First-principles data

formula & space group & case & theory & remark & isotropic hyperfine coupling A$_{iso}$ of the ⁷³Ge nucleus [MHz] & anisotropic ⁷³Ge hyperfine coupling constant b (A∥ = a + 2b) [MHz] \\
\hline
zinc-blende SiGe & F$\bar{4}$3m & N dopant on a Si site (NSi), an ordered alloy, charge 0, spin 1/2, about Td symmetry, nucleus: Ge with 1 N at 2.13 Å and 3 Si at 2.44 Å, with the most spin, mean of 4 alike & HSE & the isotropic part lacks core polarization & -37.6 & -3.59 \\